At the r2SCAN meta-GGA level, SrSiH [R-3m] shows a total magnetic moment per atom of 0.00 μB/atom. At the r2SCAN meta-GGA level, Li4ZnAl [P3m1] shows a total magnetic moment per atom of 0.00 μB/atom. According to r2SCAN meta-GGA, LaRuGeSi [Cmcm] has a total magnetic moment per atom of 0.00 μB/atom. At the r²SCAN+rVV10 level, Na2InGaS4 [I-4] shows a total magnetic moment per atom of 0.00 μB/atom. According to r2SCAN meta-GGA, La4GeC4 [I-42d] has a total magnetic moment per atom of 0.00 μB/atom. According to r2SCAN meta-GGA, HfTi [P-6m2] has a total magnetic moment per atom of 0.00 μB/atom. According to r2SCAN meta-GGA, SrHBr (strontium hydride bromide) [P4/nmm] has a total magnetic moment per atom of 0.00 μB/atom. According to r2SCAN meta-GGA, Ba2MoO5 [P21/c] has a total magnetic moment per atom of 0.00 μB/atom. At the r²SCAN+rVV10 level, GaSeBr [Pnma] shows a total magnetic moment per atom of 0.00 μB/atom. At the vdW-DF-cx level, Pd2Te [Cmcm] shows a total magnetic moment per atom of 0.00 μB/atom. At the r²SCAN+rVV10 level, KNa(BH4)2 [R-3m] shows a total magnetic moment per atom of 0.00 μB/atom. At the HSE06 hybrid DFT level, BaSrHfSnO6 [F-43m] shows a total magnetic moment per atom of 0.00 μB/atom. At the r²SCAN+D4 level, HfTiBr4 [Pmmn] shows a total magnetic moment per atom of 0.00 μB/atom. At the r2SCAN meta-GGA level, LiMg2HgIn2 [Pmma] shows a total magnetic moment per atom of 0.00 μB/atom. At the r²SCAN+rVV10 level, Cs2AuScI6 [Fm-3m] shows a total magnetic moment per atom of 0.00 μB/atom. At the r2SCAN meta-GGA level, Sc3IrC4 [C2/m] shows a total magnetic moment per atom of 0.00 μB/atom. At the r2SCAN meta-GGA level, Zr6FeBi2 [P-62m] shows a total magnetic moment per atom of 0.00 μB/atom. According to r2SCAN meta-GGA, ScAlSn [Cmcm] has a total magnetic moment per atom of 0.00 μB/atom. According to r2SCAN meta-GGA, LiCa2SiN3 [C2/m] has a total magnetic moment per atom of 0.00 μB/atom. According to r²SCAN+D4, LiGe2BrCl2 [P-3m1] has a total magnetic moment per atom of 0.00 μB/atom. At the r²SCAN+rVV10 level, Cs2NaVCl6 [Fm-3m] (remark: the magnetic order is undecided) shows a total magnetic moment per atom of 0.20 μB/atom. According to r2SCAN meta-GGA, PaRuSn [P-62m] has a total magnetic moment per atom of 0.00 μB/atom. At the r2SCAN meta-GGA level, Zn5N2Te2 [C2] shows a total magnetic moment per atom of 0.00 μB/atom. At the r²SCAN+D4 level, GaAlI2Cl2 [Fmm2] shows a total magnetic moment per atom of 0.00 μB/atom.